Within r²SCAN, AlC$_{2}$NSi$_{2}$ [Pmn2$_{1}$] is found to have an E$_{form}$ of -0.70 eV atom⁻¹. Within r2SCAN+U, lithium manganese orthosilicate [Pmn2$_{1}$] is found to have a magnetic moment of 0.00 μB/atom. As$_{16}$Ge$_{7}$InTlZn$_{7}$ [P1] was studied in HSE, where its theoretical bandgap energy equals 0.69 eV. Within r2SCAN+rVV10, In2Ga2O3(AsO4)2 [P321] is found to have a bulk modulus of 94 GPa. Within G₀W₀@r2SCAN (with r2SCAN's spin-orbit coupling added), Be$_{8}$S$_{3}$Se$_{7}$Zn$_{2}$ [P1] is found to have a theoretical lowest direct G₀W₀ quasiparticle gap including SOC of 4.99 eV and a theoretical minimum direct gap minus fundamental gap from G0W0 with spin-orbit coupling of 0.21 eV. Within r²SCAN, NaSrHO [P4/nmm] is found to have a magnetic moment of 0.00 μB/atom. Al$_{4}$Cu$_{3}$O$_{8}$Rb [R-3m] was studied in HSE, where its theoretical smallest direct band-gap energy E$_{g}$,dir equals 2.88 eV. F$_{6}$In$_{2}$Si [Fm-3m] was studied in r2SCAN+rVV10, where its self-trapping energy of the hole polaron equals 1.80 eV and its single-particle level of the hole polaron measured from the VBM equals 3.87 eV. Within r²SCAN, PSSc$_{2}$ [R-3m] is found to have a magnetic moment of 0.00 μB/atom. Within DD-RSH-CAM with spin-orbit coupling, Al$_{5}$Ga$_{3}$O$_{16}$Zn$_{4}$ [R32] is found to have a theoretical bandgap difference (lowest direct − fundamental, DD-RSH-CAM) of 0.06 eV. Mg$_{31}$O$_{40}$RuZn$_{8}$ [P4/mmm] was studied in r²SCAN, where its crystallographic density D$_{x}$ equals 4.45 g/cm³, its E$_{hull}$ (compound itself excluded from the hull) equals 36 meV per atom and its cohesive energy E$_{c}$ equals 4.93 eV atom⁻¹. Within r²SCAN, CdN$_{8}$Sn$_{4}$Zn$_{3}$ [P-4] is found to have a shear elastic modulus of 62 GPa and an elastic modulus (E) of 164 GPa.